According to DFT (PBEsol), the (010) face of Ag3InSn2 (Cmcm) (8.5 Å thick film) has a work function Φ of 4.4 eV.
At the r2SCAN+rVV10 level, a 2D sheet of GeBiGaTe4 (C2/m) (layer count 1) shows a work function Φ of 5.1 eV.
According to vdW-DF3-opt1, the (100) face of Pd2CuIn (I4/mmm) (4.1 Å thick film) (remark: doubtful) has a work function Φ of 4.9 eV.
According to vdW-DF, the (110) face of ScAuAgGa (F-43m) (4.6 Å thick film) has a work function Φ of 3.8 eV.